Calculated properties

With PBEsol, we obtain for La₄AsPTe₂ (Pmm2) a volume of 30 A^3/atom.

With PET-OMat-S (machine-learned potential), we obtain for the calcium gold germanide Ca₄Au₂Ge (R-3m) a volume of 27 A^3/atom.